Computed values

| formula | symmetry | system | method | result |
|---|---|---|---|---|
| orthorhombic RhW | Pmma | - | optB86b-vdW | average DOS within approximately ±0.2 eV of the Fermi level 0.744 states/eV per atom; mean Fermi speed 5.005 10⁵ m/s |
| In2Ti2O7 | C2/m | -3% biaxial strain in the (001) plane | HLE17 | theoretical minimum direct band gap 3.448 eV |